Calculated properties

Within SevenNet-l3i5 (machine-learned potential), CuScY (I4mm) is found to have a Hill shear modulus of 18.98 GPa, an isotropic Young's modulus in the Voigt–Reuss–Hill (VRH) scheme of 50.88 GPa, an elastic modulus C<sub>11</sub> of 91.47 GPa, an elastic modulus C<sub>12</sub> of 29.55 GPa, an elastic modulus C<sub>13</sub> of 40.94 GPa and an elastic modulus C<sub>33</sub> of 72.67 GPa.